rhombohedral Sc3Ti5N8 (R-3m); r²SCAN; calculated density 5.01 g/cm^3; formation energy with respect to competing phases 8 meV per atom; cohesive energy 6.64 eV/atom; Fermi-level density of states 0.36 per eV per atom
TmFeRh2 (Fm-3m); r²SCAN; calculated density 11.22 g/cm^3; formation energy with respect to competing phases 116 meV per atom; Fermi-level density of states 0.66 per eV per atom
tetragonal SrCuIn5 (P4/nmm); r²SCAN; calculated density 6.75 g/cm^3; formation energy with respect to competing phases 97 meV per atom; cohesive energy 2.74 eV/atom; Fermi-level density of states 0.31 per eV per atom
In2WO3 (Cmcm); r²SCAN; calculated density 6.70 g/cm^3; formation energy with respect to competing phases 95 meV per atom; cohesive energy 5.02 eV/atom; Fermi-level density of states 0.17 per eV per atom
monoclinic Y3RuSb6 (P2_1); r2SCAN+rVV10; calculated density 6.82 g/cm^3; formation energy with respect to competing phases 93 meV per atom; cohesive energy 4.49 eV/atom; Fermi-level density of states 0.25 per eV per atom
rhombohedral Sc3N (R-3); r²SCAN; calculated density 3.36 g/cm^3; formation energy with respect to competing phases 74 meV per atom; cohesive energy 5.24 eV/atom; Fermi-level density of states 0.40 per eV per atom
orthorhombic LiAlB4C4 (Cmce); r²SCAN; calculated density 2.40 g/cm^3; formation energy with respect to competing phases 46 meV per atom; cohesive energy 6.22 eV/atom
triclinic Fe2F5 (P-1); r2SCAN+U; calculated density 3.72 g/cm^3; formation energy with respect to competing phases 38 meV per atom